Simulation summary

* scandium trialuminide (Pm-3m, No. 221), free-standing 0.71 nm thick (111) film, 3 atomic layers, with 3.5 N atoms/nm² adsorbed in an ordered layer on the top face, 300 K, current along [1-21]: PBEsol on rescaled r2SCAN geometries (remark: not checked against measurements) ballistic conductance per width 4.45 G₀/nm, ballistic conductance per cross-sectional area 0.489 ×10¹⁵ S/m², ratio to the bulk's ballistic conductance per area 0.862, ratio to the bulk's conductivity (at the same constant relaxation time) 0.349, ratio to the clean film's ballistic conductance (along the same crystal direction) 1.47
* amorphous InGaZnO_x (In/Ga/Zn molar ratio 5/1/3), O atom (bonded to 3 In; 3.94 Å from the defect) at an O vacancy holding one H (charge +1; as H on metal; the missing O was bonded to 3 In and 1 Zn; nearest metals In at 2.0 Å, In at 2.4 Å, In at 2.5 Å, Zn at 2.9 Å and In at 3.4 Å): r2SCAN (remark: such values missed their lab check; a learned potential made the glass; the structure isn't a minimum in HSE06) quadrupole coupling C_Q of ¹⁷O 3.76 MHz, field-gradient asymmetry η 0.58
* RuCpEt(CO)2 adsorbed on bare θ-TaN(0001), ending in Ta, coverage 1.12 per nm², intact: r2SCAN+rVV10 (remark: the surface is metastable, as it has a lower form; at best metastable, as a reacted form is lower in r2SCAN+rVV10) largest change in C-H bond length on adsorption 0.098 Å
* a-Al₂O₃ with OH coverage of 7.2 nm⁻², C atom (bonded to 3 F and C; one of 2 alike) of intact adsorbed hexafluoroacetylacetone (enol), coverage 0.90 per nm²: r2SCAN on r2SCAN+rVV10 geometries (remark: one small patch, and a learned potential made the glass; the surface is metastable, as it has a lower form) Bader charge of C (ground state) 1.91 e, range of the initial-state C 1s shifts over the like atoms (highest less lowest) 0.09 eV
* ordered In₀.₁₂₅Al₀.₈₇₅N (Cm, No. 8), silicon substitutional on nitrogen, an ordered alloy, on the 2a site with 4 Al neighbours at a mean 1.94 Å: DD-RSH-CAM distance from the Si atom to its nearest neighbour, N (charge +5) 1.85 Å, displacement of the Si atom from the lattice site (charge +5) 1.63 Å, distance from the Si atom to its nearest neighbour, Al (charge +1) 2.32 Å, displacement of the Si atom from the lattice site (charge +1) 0.17 Å, distance from the Si atom to its nearest neighbour, Al (charge 0) 2.30 Å, displacement of the Si atom from the lattice site (charge 0) 0.15 Å
* indium gallium zinc oxide (R3m, No. 160), chromium substitutional on zinc, ordered model, charge +2, 2 unpaired electrons, no free-carrier scattering, averaged over directions: r2SCAN + T-matrix and Boltzmann transport (remark: this method missed its lab check on dopants that give free carriers; the defect's scattering is probably a little low; leaves out scattering by the defect's spin or reorientation; the real, disordered material conducts heat much less well) threshold defect concentration (lowering the lattice thermal conductivity at 300 K by 10%) 5.7e+19 cm⁻³
* a-Si₃N₄ slab terminated by NH₂ (4.3 nm⁻²) and NH (4.3 nm⁻²), HfCl4 adsorbed on a full inhibitor layer of butyltrihydroxysilane (bound by Si(nBu)(OH)3 + NH2* → SiC4H11O3* + NH3; 3.4 per nm²), less one molecule per cell,, 1.16 nm² cell: rev-vdW-DF2//r2SCAN+rVV10 (remark: not checked against measurements; one patch of a glass that a learned potential made; the reference layer relaxed to a lower form; the slab has a lower form) molecular adsorption energy (negative if bound) -1.47 eV
* reconstructed, initially clean β-Ga₂O₃(010) slab with 2 F substituted for each of 0.7 O atoms per nm², 1.37 nm² cell: r2SCAN+rVV10 (remark: a rebuilt layer, which a real surface needn't reach) number of broken back bonds in the cell 2
* clean Cu(111) surface, trimethylaluminium adsorbed, 0.88 nm² cell: RPBE//r2SCAN+rVV10 (remark: not checked against measurements) molecular adsorption energy (negative if bound) 0.38 eV
* CH₂CNHCH_ads on rhodium (111): optB88-vdW//rev-vdW-DF2 (remark: the same calculation in rev-vdW-DF2 missed its lab check) formation energy (against CH4(g), NH3(g) and H2(g)) 3.12 eV
* pentatitanium trisilicide (P6₃/mcm, No. 193), vacancy-mediated platinum diffusion, on Ti's site, paired with a vacancy of Ti: r2SCAN (remark: not checked against measurements; a lower electronic state may exist; activation energies built on it missed their lab check) migration barrier (along [001]) 2.81 eV, upper bound on the migration barrier (in all three dimensions) 3.06 eV, top of the highest hop in which the guest moves (above the lowest guest-vacancy pair) 2.22 eV
* F on O's site in a stack of amorphous HfO₂ between Ru(0001) electrodes, 3.0 Å from the electrode's outer plane at interface 1, in the amorphous HfO2, at a site bonded to 3 Hf + 1 Ru, 10.5×10¹³ per cm²: PBEsol (remark: one site in one model; the defect moves or rebonds away from this site; includes another atom's leaving its site) number of Bader electrons that the electrode gains from the defect 0.29, Bader charge of the F atom -0.78 e